DFT results

LDA predicts that Fe₂CoNi₂ intermetallic [Cm, no. 8] has an electronic DOS in a window of about ±0.4 eV centered on the Fermi energy of 1.134 states/eV per atom, an electron spin polarization in an energy window around EF of -47.82 % and a maximum spin magnetic moment on a single atom of 2.574 μ_B.

r²SCAN gives Ga₄N₂AsP [Pm, no. 6] (superlattice period 1 + 1) an electronic DOS in a window of about ±0.4 eV centered on the Fermi energy of 0.048 states/eV per atom.